Simulation summary

unpassivated GaAs(110) surface, reaction H2 → H* + H* (dissociative adsorption), 1.35 nm² cell
functional: r2SCAN+rVV10
transition-state interatomic distance of the H–As bond made in the reaction: 1.82 Å
transition-state interatomic distance of the H–Ga bond made in the reaction: 1.67 Å
TS bond length of the H–H bond that is cleaved: 1.17 Å
lower bound on the imaginary mode frequency at the first-order saddle point: 1095 1/cm